Computed values

formula  case  theory  remark  ε(0/-1) − E_VBM, In₀.₅Ga₀.₅As [eV]
O at a regular As–As bond near the interface of Al₂O₃ on In₀.₅Ga₀.₅As(001) with an As-terminated surface  1.2 Å into the In0.5Ga0.5As from interface 1, the upper As-terminated (001) face of In0.5Ga0.5As against Al2O3  HSE06  one site in one model; one charge is only metastable; the passivant doesn't stay bonded at the defect; a nearby site is lower; a lower state of another sort isn't counted; includes a wider rearrangement of the stack; this method missed its lab check  1.31